Simulation summary

Formula; Space group; Theory; Static index of refraction (electronic only); ε_∞; 589 nm refractive index; Long-wavelength birefringence; Birefringence (λ = 589 nm); Lowest photon energy with direct absorption coefficient α_dir ≥ 1 μm⁻¹ [eV]
CaPaUS6 (calcium protactinium uranium sulfide); P-31c; r2SCAN+rVV10 shifted to the HSE06 gap; 2.44; 5.94; 2.62; 0.220; 0.289; 2.78